Computed values

1. BaMgTe2O7 in Ama2: DFT-PBEsol (remark: doubtful) reciprocal of the direction-averaged inverse hole effective mass 1.700 m_e
2. MnP-type NiSi in Pnma, +1% uniaxial strain along [010], other dimensions held: DFT-PBEsol nearest-neighbor distance averaged over all atoms 2.271 Å, smallest first-neighbour distance of nickel 2.271 Å, distance from Ni to its farthest first-shell neighbor 2.673 Å
3. PtAgW₂ in Pmm2: EAM (force field) cell volume per atom 17.0 Å3/atom
4. orthorhombic AgCsCl₂: DFT-PBEsol total (electronic + ionic) dielectric constant 9.7